{"formula": "hydroxylated monoclinic ZrO2(-111), with 4.5 bridging OH per nm²", "case": "MoCl5 adsorbed on a full inhibitor layer of ethanol (bound by EtOH + OH* → C2H5O* + H2O; 4.5 per nm²), less one molecule per cell,, 1.33 nm² cell", "xc": "r2SCAN+rVV10", "shortest Cl–Zr distance between the molecule and the surface (Cl in the molecule, Zr in the surface) [Å]": 2.89, "shortest Mo–O distance between the molecule and the surface (Mo in the molecule, O in the surface) [Å]": 1.98, "Δz of the precursor's Mo from the undisturbed layer's top heavy atom, positive above it [Å]": -0.4, "sum of the Bader net atomic charges over the adsorbed molecule [e]": -0.30}